Q: What does DFT (r2SCAN) give for Sc$_2$Zn$_{15}$Ga$_2$ (space group R$\bar{3}$m)?
A: The CIE L* is 83, the color coordinate a* is 1, the colour coordinate b* is -5 and the CIELAB chroma C* is 5.

Q: What does DFT (r2SCAN) give for V$_2$GeC (space group P6$_3$/mmc)?
A: The reflectivity at 450 nm is 45 %, the reflectivity at 550 nm is 50 %, the reflectivity at 633 nm is 56 % and the reflectivity at 650 nm is 55 %.

Task: estimate the DFT (r2SCAN) result for Sc$_5$Co$_2$Sb (space group I4/mcm).
Answer: ⟨μ$_{spin}$(Co)⟩ within atomic spheres 0.98 μ_B

Q: What does r2SCAN shifted to the HSE06 gap give for FePS (space group P2$_1$/c)?
A: The refractive index in the long-wavelength limit is 4.04, the electronic dielectric constant is 16.3, the 589 nm refractive index is 4.72, the zero-frequency electronic birefringence Δn(0) is 0.150, the birefringence at 589 nm is 1.020 and the E$_{onset}$ (direct absorption, α = 1/μm) is 1.59 eV.

Task: estimate the r2SCAN+rVV10 shifted to the HSE06 gap result for Cs$_2$AgCuBr$_4$ (space group Fddd).
Answer: refractive index in the long-wavelength limit 1.79, electronic dielectric constant 3.22, 589 nm refractive index 1.83, zero-frequency electronic birefringence Δn(0) 0.024, birefringence at 589 nm 0.023 and V$_d$ 30

Q: What does r2SCAN with spin–orbit coupling give for Na3SbSe3 (space group P213)?
A: The SOC-induced valence-band spin splitting is 45 meV and the spin-splitting energy ΔE (CB) is 36 meV.

Task: estimate the DFT (r2SCAN) result for half-Heusler LiAlSi.
Answer: 11 component of the elastic stiffness tensor in Voigt notation 141 GPa, 12 component of the elastic stiffness tensor in Voigt notation 30.6 GPa and 44 component of the elastic stiffness tensor in Voigt notation 65.8 GPa

Q: What does r2SCAN+rVV10 give for Ba7AuSb2O2 (space group I4/mmm)?
A: The theoretical band-gap energy (incl. SOC) is 0.00 eV.

Q: What does DFT (r2SCAN) give for V$_2$Ni$_9$Sn (space group P4/mmm)?
A: The small-sphere absorption in water over the 400–700 nm range is 10 μm²/μm³ and the small-sphere absorption in water over the 700–1350 nm range is 2.4 μm²/μm³.

Task: estimate the r2SCAN+U result for LaMn3Ti4O12 (space group Im-3).
Answer: ε″ (interband, 3 eV) 1.8 and ε″ (interband, 5 eV) 5.9

Task: estimate the DFT (r2SCAN) result for Mn$_2$NiPt$_8$ (space group C2/m).
Answer: heat of formation -0.33 eV/atom

Task: estimate the DFT (r2SCAN) result for Zr$_3$NiIrPtAl$_3$ (space group P$\bar{6}$).
Answer: theoretical band-gap energy (incl. SOC) 0.00 eV